First-principles data

monoclinic Sc2TiSiO7 [Cm, No. 8], +1% uniaxial strain along [100], other dimensions held
functional: MACE-MPA-0 (machine-learned potential)
energy relative to the unstrained structure: 1.046 meV/atom
tension-positive uniaxial stress: 2.598 GPa

tetragonal Ba2SnTiO6 [P4/mmm, No. 123], -1% biaxial strain in the (110) plane
functional: rigid-ion Morse (force field)
volume: 13 Å³ per atom

cubic perovskite PbVO3, spins alternating (110) planes
functional: PBE
remark: doubtful
total energy referenced to the ferromagnetically initialised calculation: 0.36 meV per V atom

tetragonal BaCoNiAs2 [I-4m2, No. 119]
functional: MACE-MPA-0 (machine-learned potential)
volume: 20 Å³ per atom